Simulation summary

C5Hf2NbTa2(001) surface [I4/mmm], 11.2 Å thick / HSE06 hybrid DFT (remark: doubtful) / work function φ: 3.39 eV
As2Te3, Cl-for-Te substitution (3-fold site) in a sheet, Cl doping level: 4.76% / optPBE-vdW (remark: doubtful) / work function φ: 4.50 eV
ordered Zr0.8Ti0.2C(110) surface [I4/mmm], 9.2 Å thick / HISS / work function φ: 4.12 eV
AlFeMnNb(110) surface [F-43m], 4.2 Å thick / DFT (PBEsol) / work function φ: 4.41 eV
Mg3PdZn, (110)-oriented slab, about 9 Å thick, orientation given in the ordered crystal's axes, with indium in place of the outermost magnesium / mBEEF / work function φ: 4.24 eV
Ca2Cl2CuO2(100) surface [I4/mmm], 3.8 Å thick / DFT (PBEsol) (remark: doubtful) / work function φ: 5.33 eV
AlCu5Zn2, (100)-oriented slab, approximately 7 Å in thickness, {110}-oriented in the parent tetragonal frame, gallium in place of the outermost aluminum / GAM / work function φ: 4.15 eV
InPtU(10-10) surface [P-62m], 18.9 Å thick / DFT-LDA / work function φ: 3.56 eV
Ca2InIr2(100) surface [P4/mbm], 13.7 Å thick / HSE12s / work function φ: 2.81 eV
Au4Ag5In, (100) film, about 7 Å thick (on the ordered crystal's own axes) / DFT (PBEsol) / work function φ: 4.47 eV
kullerudite (NiSe2), (100) surface, 12.1 Å thick / DFT-LDA / work function φ: 5.24 eV
CaGePtSi2(100) surface [I4mm], 12.8 Å thick / r2SCAN+SOC / work function φ: 4.17 eV
NiCuZnAl [F-43m], (110) surface, 6.1 Å film / r2SCAN meta-GGA / work function φ: 4.79 eV
Ba8La [I4/mmm], (100) surface, 12.6 Å film / WC / work function φ: 0.63 eV
RhRuTiZn, (110)-oriented slab, thickness t ≈ 8 Å / DFT (PBEsol) / work function φ: 4.64 eV
Ta6Nb5 [C2/m], (100) surface, 11.7 Å film / HISS / work function φ: 3.44 eV